## W(110) (clean surface), reaction Hf(MeCp)2Me(OMe) → C14H19HfO* + H* (by C-H scission; Hf(MeCp)2Me(OMe) = methoxo(methyl)bis(methylcyclopentadienyl)hafnium) at a full inhibitor layer of (dimethylamino)trimethylsilane (bound by SiMe3(NMe2) → SiC5H14N* + ½ H2; 2.0 per nm²), simulation cell cross-section 1.48 nm²
r2SCAN+rVV10 results
remark: the inhibitors move aside, over an unknown barrier
reacting C-H distance at the transition state: 1.55 Å
reacting H-W distance at the transition state: 1.81 Å
reacting C-W distance at the transition state: 2.28 Å